Calculated properties

Within r2SCAN (CP2K, on a learned potential's structure), the S-decorated Mo Σ9(114) grain boundary (GB variant 2, interstitial site 2) is found to have a specific GB resistivity γ of 1.213 fΩ m².

Within LDA (SIESTA, on a learned potential's structure, single-ζ, transmission mesh ang: 180), the Cu Σ19(116) GB with S_i at site 1, S_Cu at the loose site and V_Cu at the tight site is found to have a specific GB resistivity γ of 0.5867 fΩ m².

Within r2SCAN (CP2K, on a learned potential's structure), a (10-13) ruthenium grain boundary doped with S interstitially in void 1 and substitutionally on the loosely packed Ru site is found to have a specific GB resistivity γ of 0.6785 fΩ m².

Within LDA (CP2K, on a learned potential's structure), the Ru (10-13) grain boundary is found to have a specific GB resistivity γ of 0.3153 fΩ m².

Within r2SCAN (CP2K, on a learned potential's structure), the Mo Σ3(111) grain boundary is found to have a specific GB resistivity γ of 0.7194 fΩ m².

a Σ5(210) grain boundary in Cu, second form, with C in hole 1, in a 2-fold cell was studied in LDA (CP2K, unrelaxed, minimal basis), where its specific GB resistivity γ equals 0.3223 fΩ m².